With transition-state theory on r2SCAN+rVV10 (no better than guessing on published processes), we obtain for the initial uptake of bis(ethylbenzene)molybdenum after the inhibitor trimethoxy(propyl)silane (100 Pa; a layer with a one-molecule gap in each cell wherever it stays) on uncovered W(110) vs. NH2/NH-terminated amorphous Si3N4 (4.3 and 4.3 per nm² respectively) (gas-phase precursor at a pressure of 10 Pa) (remark: this method missed its lab check on sticking probabilities; first steps on ideal surfaces, not a film's selectivity; one patch of a glass that a learned potential made; the slab has a lower form; this approach missed its lab check on selectivity) a log10 of the uptake rate on W(110) over that on Si3N4 (150 °C) of 18.2.

With optB88-vdW//rev-vdW-DF2, we obtain for the reaction Ta(NH2)F3* → TaF3* + NH2* on N-terminated ε-TaN(10-11) (remark: this method puts whole depositions too far uphill) a reaction energy (each species adsorbed separately) of -0.28 eV.

Calculations on the reaction Ru(EtCp)(NC4H4) → C11H12NRu* + H* (by C-H scission; Ru(EtCp)(NC4H4) = (ethylcyclopentadienyl)(pyrrolyl)ruthenium) at a full inhibitor layer of bis(dimethylamino)dimethylsilane (bound by SiMe2(NMe2)2 → SiC6H17N2* + ½ H2; 1.9 per nm²) on Ru(0001) (clean surface) (1.57 nm² supercell, gas pressure 10 Pa) with transition-state theory on r2SCAN+rVV10 (remark: not checked against measurements; an unconfirmed saddle; assumes that the H is carried off; with estimated vibrations) yield a log10 of the net rate per site in s⁻¹, ignoring competing reactions (150 °C) of -6.3, a log10 of the net rate per site in s⁻¹, ignoring competing reactions (250 °C) of -5.4 and a log10 of the net rate per site in s⁻¹, ignoring competing reactions (350 °C) of -4.7.

With PBE0-D3(BJ)//ωB97X-D3(BJ), we obtain for gaseous La(OMe) (name: methoxolanthanum) (remark: not checked against measurements) an adiabatic ionization energy of 5.24 eV, a vertical electron affinity of 0.46 eV, an adiabatic electron affinity of 0.49 eV and an anion vertical detachment energy of 0.59 eV.